The (100) surface of TiP2S6 (space group Fdd2) (ending in half a plane of S over S, P, 2 S, Ti, half a plane of S and S, from the bulk band edges) was studied in HSE06, where its E_vac − E_VBM equals 7.15 eV. Within HSE06, B on Si's site next to interstitial H in 4H-SiC (space group P63mc) is found to have an E_b (positive = bound) for p-type limit, E_F = E_v of 2.01 eV, an E_b (positive = bound) for E_F = E_v + E_g/2 of 2.30 eV, an E_b (positive = bound) for n-type limit, E_F = E_c of -0.42 eV and an E_b (positive = bound) for neutral pair from neutral constituents of 4.34 eV.